DFT results

Q: What does transition-state theory on optB88-vdW//r²SCAN+rVV10 give for the reaction O-H* + Ru(EtCp)2 → O-Ru(EtCp)* + EtCpH (Ru(EtCp)2 = bis(ethylcyclopentadienyl)ruthenium) at a full inhibitor layer of 1,2,4-triazole (bound by triazole + OH* → C2H2N3* + H2O; 3.4 per nm²), less one molecule per cell, on a-SiO2 (4.1 OH/nm²) (at a gas pressure of 10 Pa, in a 1.45 nm² simulation cell) (remark: not checked against measurements; one patch of a glass that a learned potential made; the slab has a lower form; with estimated vibrations)?
A: The log10 of the site-normalized net reaction rate in s⁻¹ at 150 °C, with competing channels neglected is -15.3, the log10 of the site-normalized net reaction rate in s⁻¹ at 250 °C, with competing channels neglected is -12.4 and the log10 of the site-normalized net reaction rate in s⁻¹ at 350 °C, with competing channels neglected is -10.8.